Crystal  Functional  Fine-structure parameter D [MHz]  E (ZFS) [MHz]
NV defect (q = −1) in 3C-SiC with strain components of −0.9%, +1.7% and 0%  VASP (HSE06)  1857  43.0